Simulation summary

0.25 ML O(hcp)/Ru(0001) in the (2×2) phase, reaction Hf(MeCp)2Me(OMe) → Hf(MeCp)2Me* + OMe* (Hf(MeCp)2Me(OMe) = methoxo(methyl)bis(methylcyclopentadienyl)hafnium), surface cell area 1.01 nm² by r²SCAN+rVV10 (remark: not checked against measurements) → reaction energy (from the separated reactants to the adsorbed products) -2.17 eV
clean TiN (100) facet, reaction Ru(tmm)(CO)3 → Ru(tmm)(CO)2* + CO* (Ru(tmm)(CO)3 = tricarbonyl(trimethylenemethane)ruthenium) at a full inhibitor layer of 1,3-diisopropylimidazol-2-ylidene (bound by IiPr → C9H15N2* + ½ H2; 1.7 per nm²), surface cell area 1.78 nm² by r²SCAN+rVV10 (remark: not checked against measurements; its electronic state is in doubt) → reaction energy (from the separated reactants to the adsorbed products) -0.04 eV
pristine Cu(111), reaction Ru(chd)(CO)3 → Ru(chd)(CO)2* + CO* (Ru(chd)(CO)3 = tricarbonyl(1,3-cyclohexadiene)ruthenium) at a full inhibitor layer of pyridine (bound by pyridine → C5H4N* + ½ H2; 4.7 per nm²), less one molecule per cell,, surface cell area 1.48 nm², p = 10 Pa by transition-state theory on optB88-vdW//r²SCAN+rVV10 (remark: not checked against measurements; an unconfirmed saddle; the inhibitors move aside, over an unknown barrier; the product can fall back, so it assumes a further step that takes 1 s; with estimated vibrations) → log10 of the net rate per site in s⁻¹, ignoring competing reactions (150 °C) -27.4, log10 of the net rate per site in s⁻¹, ignoring competing reactions (250 °C) -24.9, log10 of the net rate per site in s⁻¹, ignoring competing reactions (350 °C) -23.2
amorphous HfO₂ with 6.7×10¹⁴ OH/cm², reaction [C7H8N]* + HfCl4 → Cl* + [C7H8N]HfCl3 at a full inhibitor layer of p-toluidine (bound by toluidine + OH* → C7H8N* + H2O; 4.2 per nm²), surface cell area 1.19 nm², p = 10 Pa by transition-state theory on ωB97M-V//r²SCAN+rVV10 (remark: not checked against measurements; an unconfirmed saddle; one patch of a glass that a learned potential made; with estimated vibrations) → log10 of the net rate per site in s⁻¹, ignoring competing reactions (150 °C) -9.6, log10 of the net rate per site in s⁻¹, ignoring competing reactions (250 °C) -8.0, log10 of the net rate per site in s⁻¹, ignoring competing reactions (350 °C) -7.0
amorphous SiO₂ with 4.1×10¹⁴ OH/cm², reaction O-H* + Cu(hfac)2 → O-Cu(hfac)* + Hhfac (Cu(hfac)2 = bis(hexafluoroacetylacetonato)copper) at a full inhibitor layer of (dimethylamino)trimethylsilane (bound by SiMe3(NMe2) + H* → SiC3H9* + C2H7N; 2.8 per nm²), less one molecule per cell,, surface cell area 1.45 nm², p = 10 Pa by transition-state theory on HSE06-D3(BJ)//r²SCAN+rVV10 (remark: not checked against measurements; an unconfirmed saddle; one patch of a glass that a learned potential made; the slab has a lower form; with estimated vibrations) → log10 of the net rate per site in s⁻¹, ignoring competing reactions (150 °C) -8.3, log10 of the net rate per site in s⁻¹, ignoring competing reactions (250 °C) -7.2, log10 of the net rate per site in s⁻¹, ignoring competing reactions (350 °C) -6.4
pristine W(110), MoCl5 adsorbed on a full inhibitor layer of 1-octanethiol (bound by OctSH → C8H17S* + ½ H2; 6.1 per nm²), less one molecule per cell,, surface cell area 1.48 nm² by optB88-vdW//r²SCAN+rVV10 (remark: not checked against measurements; it binds more strongly between the inhibitors; the adsorbed precursor is ionized, so this holds only at about one per cell) → molecular adsorption energy (negative if bound) -1.20 eV